* intermetallic ScAuZn [P$\bar{6}$2m]: DFT (PBEsol) ΔH$_f$ -0.6 eV per atom
* In4 Sb1 Te3 [I4/mmm], (100) surface, 6.1 Å thick layer: DFT-LDA (remark: doubtful: it includes the strain energy of another functional's geometry) surface energy σ 0.3 J m⁻²